At the r2SCAN meta-GGA level, BaGeAsP (I212121, No. 24) shows a volume of 27.2 Å³/atom.

At the vdW-DF2 level, a (0001)-oriented Fe7Co2 surface (P-3m1, No. 164) (14.6 Å slab) shows a work function of 3.65 eV.

According to HSE06 hybrid DFT, Ca3InO (Pm-3m) has an energy of formation of -1.43 eV/atom.

According to DFT (PBEsol), Mo4C3Si (Pmm2, No. 25) has a density of states within about 0.4 eV of the Fermi level of 0.360 states/eV per atom.